DFT-r2SCAN gives Sc₄Ir₂ZnGa (R3̄m, no. 166) an average interband contribution to Im(ε) in the 800–2500 nm range of 31.
DFT-r2SCAN predicts that TiNiRuZn (Pmmm) has an average interband contribution to Im(ε) in the 800–2500 nm range of 34.
DFT-r2SCAN predicts that CoNi₃P₂ (Ibam, no. 72) has an average interband contribution to Im(ε) in the 800–2500 nm range of 30.
DFT-r2SCAN gives Pd₅Cu₂In (I4/mmm, no. 139) an average interband contribution to Im(ε) in the 800–2500 nm range of 50.
DFT-r2SCAN predicts that HfCuAl2 (Cmcm) has an average interband contribution to Im(ε) in the 800–2500 nm range of 36.
DFT-r2SCAN predicts that YMgPt₆ (P4/mmm, no. 123) has an average interband contribution to Im(ε) in the 800–2500 nm range of 38.
DFT-r2SCAN gives TaRu₂Pd (P4/mmm, no. 123) an average interband contribution to Im(ε) in the 800–2500 nm range of 36.
DFT-r2SCAN predicts that Pd3Au4Zn2 (C2/m) has an average interband contribution to Im(ε) in the 800–2500 nm range of 34.
DFT-r2SCAN predicts that LaRhPO (P4/nmm, no. 129) has an average interband contribution to Im(ε) in the 800–2500 nm range of 5.5.
DFT-r2SCAN gives HfZr₃ (Pmm2, no. 25) an average interband contribution to Im(ε) in the 800–2500 nm range of 41.
r2SCAN+rVV10 predicts that Ba₂Ag₃AuBi₄ (P4̄m2, no. 115) has an average interband contribution to Im(ε) in the 800–2500 nm range of 19.
DFT-r2SCAN predicts that Sc₃Pd₂Si₄ (C2/m, no. 12) has an average interband contribution to Im(ε) in the 800–2500 nm range of 30.
r2SCAN+rVV10 predicts that La₃ZrSb₅ (P6₃/mcm, no. 193) has an average interband contribution to Im(ε) in the 800–2500 nm range of 18.
DFT-r2SCAN gives BaCa₂Pt₂ (I4/mmm, no. 139) an average interband contribution to Im(ε) in the 800–2500 nm range of 26.
DFT-r2SCAN gives Sc3CoAl3Ge2 (P-62m) an average interband contribution to Im(ε) in the 800–2500 nm range of 15.
DFT-r2SCAN predicts that Ni₈Sn (I4/mmm, no. 139) has an average interband contribution to Im(ε) in the 800–2500 nm range of 41.
DFT-r2SCAN gives Nb2FeB2 (Immm) an average interband contribution to Im(ε) in the 800–2500 nm range of 38.
DFT-r2SCAN predicts that SrAuZnGe₂ (I4̄m2, no. 119) has an average interband contribution to Im(ε) in the 800–2500 nm range of 16.
DFT-r2SCAN predicts that Sc₄MgRhGa₂ (R3̄m, no. 166) has an average interband contribution to Im(ε) in the 800–2500 nm range of 27.
DFT-r2SCAN predicts that V2Fe3 (I4/mmm) has an average interband contribution to Im(ε) in the 800–2500 nm range of 35.
DFT-r2SCAN gives Zr₂Pt₉Sn (P4/mmm, no. 123) an average interband contribution to Im(ε) in the 800–2500 nm range of 26.
DFT-r2SCAN gives Zr2Ir4Zn3 (C2/m) an average interband contribution to Im(ε) in the 800–2500 nm range of 45.
DFT-r2SCAN predicts that SrCuGa₂Al (I4̄m2, no. 119) has an average interband contribution to Im(ε) in the 800–2500 nm range of 20.
DFT-r2SCAN predicts that ScFeRuSi₂ (I4̄m2, no. 119) has an average interband contribution to Im(ε) in the 800–2500 nm range of 39.